Calculated properties

Compound, Space group, Method, Result
rhombohedral ordered WTe0.5S1.5, R3m, DD-r²SCANH with spin-orbit coupling, calculated band gap E_g 1.38 eV
TaNbMoSi6, P3112, DFT (r2SCAN), atomic volume 14.1 Å³ per atom
monoclinic NiSi3P4, Cm, DFT (r2SCAN), net magnetization 0.00 μB per atom
tetragonal Cu2ZnI4, I-42m, r²SCAN+rVV10, net magnetization 0.00 μB per atom